Calculated properties

At the rMS-RPBEl level, MnP$_2$Se$_2$ (P-3m1) shows a density of states within about 0.2 eV of the Fermi energy of 0.506 states/eV per atom and a maximum site-projected spin moment of 2.462 Bohr magnetons.
At the DFT-r2SCAN level, LaCu3P2 (P-3m1) shows a density of states within about 0.2 eV of the Fermi energy of 0.070 states/eV per atom.
According to DFT-HSE06, In4N2AsSb (P-4m2) has a density of states within about 0.2 eV of the Fermi energy of 0.165 states/eV per atom.
At the DFT-r2SCAN level, V2Pt3Zn (P4/mmm) (+0.8% biaxial strain in the (110) plane) shows a density of states within about 0.2 eV of the Fermi energy of 0.559 states/eV per atom, a strain energy of 1.729 meV per atom and a mean in-plane stress σ$_∥$ (positive = tensile) of 2.381 GPa.
At the vdW-DF-cx level, Ti$_2$HfSe$_6$ (C2/m) shows a density of states within about 0.2 eV of the Fermi energy of 0.207 states/eV per atom.
At the MVS level, Zn$_2$LaGeC (Cmcm) (+1.6% (001) biaxial strain, out-of-plane dimension fixed) shows a density of states within about 0.2 eV of the Fermi energy of 0.433 states/eV per atom.
At the SCAN level, Cs2KCoF6 (Fm-3m) shows a density of states within about 0.2 eV of the Fermi energy of 0.832 states/eV per atom, a spin polarization near E$_F$ of -100 % and a maximum site-projected spin moment of 3.221 Bohr magnetons.
According to optB86b-vdW, Sn$_4$Al$_2$Sr$_3$ (C2/m) has a density of states within about 0.2 eV of the Fermi energy of 0.158 states/eV per atom.